Simulation summary

compound	symmetry	case	functional	remark	VBM depth below vacuum [eV]
CdBa2P2	Cmc21	(1 0 0)-oriented surface, 8.9 Å slab	GAM	-	3.29
PtSrH4	Immm	(0 0 1)-oriented surface, 3.5 Å slab	HSEsol	-	6.50
Zr3Hf2Se7Te3	Cm	two-dimensional (2D) nanosheet, 2-layer stack	r²SCAN+D3(BJ)	-	5.13
ZnCd2S2Te	Cm	(0 1 0)-oriented surface, 4.1 Å slab	BEEF-vdW	-	6.03
Cd5S2Se2Te	Cm	(0 1 0)-oriented surface, 6.4 Å slab	PBEsol	-	5.64
Mo2SSe2Te	-	O(S) in a sheet, 1 of 6 replaced	HSE06	doubtful	5.80
Au2RbPSe4	I222	(1 0 0)-oriented surface, 12.8 Å slab	PBEsol+D3(BJ)	-	4.67
Cd4Se3Te	R3m	(11-20) surface, 6.6 Å film	PBEsol	-	5.51
FrK2CrO4	I-42m	(100) surface, 15.9 Å film	r2SCAN	-	2.69
WMoS4	Cmm2	sheet, 1 layer	r²SCAN+D3(BJ)	-	6.04
BiAuSr	P63mc	(11-20)-oriented surface, 4.8 Å slab	r2SCAN	-	3.87
MoYN3	P21/m	(0 1 0)-oriented surface, 7.3 Å slab	HSE06	-	4.86
barium diselenite	C2/c	two-dimensional (2D) nanosheet, layer number N = 1	rVV10	-	6.45
chalcopyrite CuGaTe2	I-42d	(110) surface, 8.5 Å film	PBEsol	-	4.76
GaIn4As3Sb2	Cm	(0 1 0)-oriented surface, 8.7 Å slab	PBEsol+D3(BJ)	-	4.69
CsK2AsO4	I-42m	(100) surface, 6.4 Å film	HSE03	-	5.13